crystal; symmetry; method; total magnetic moment per atom [Bohr magnetons per atom]
Na2GeWN4; Pc; r2SCAN; 0.00